Task: estimate the HSE06 result for Cl incorporated on the O sublattice (Cl<sub>O</sub>) in cubic Y<sub>2</sub>O<sub>3</sub> (charge -1, spin 1, about C1 symmetry, nucleus: Y with 5 O at 2.17 to 2.38 Å and 1 Cl at 2.64 Å, 3.96 Å from the atom with the most spin) (remark: hardly checked against measurements for such a metal; the orbital term is left out, and may be large; the isotropic part lacks core polarization).
Answer: principal ⁸⁹Y hyperfine value (smallest in size) -34.2 MHz, principal ⁸⁹Y hyperfine value (middle in size) -34.5 MHz and principal ⁸⁹Y hyperfine value (largest in size) -40.0 MHz